| compound | space group | theory | result |
|---|---|---|---|
| Sc5Ni2Pd | #140 | DFT (r2SCAN) | electrons per atom (filled shells, Sc 3d) 1.8; band centre from the Fermi level (filled shells, Sc 3d) -1.80 eV; electrons per atom (filled shells, Ni 3d) 8.9; band centre from the Fermi level (filled shells, Ni 3d) -2.36 eV; electrons per atom (filled shells, Pd 4d) 9.3; band centre from the Fermi level (filled shells, Pd 4d) -3.59 eV |
| ScGeTe3 | #11 | r2SCAN+rVV10 | absorption of a small sphere in water (400 to 700 nm) 11 μm²/μm³; absorption of a small sphere in water (700 to 1350 nm) 4.1 μm²/μm³ |